DFT results

At the r²SCAN+rVV10 level, Ca2Ga2O2Se3 (P-3m1) (remark: may be too low, without LO-TO splitting) shows a largest phonon frequency in the Brillouin zone of 759 1/cm.

At the r2SCAN level, ZnGeAsP (R3m) (remark: may be too low, without LO-TO splitting) shows a largest phonon frequency in the Brillouin zone of 395 1/cm.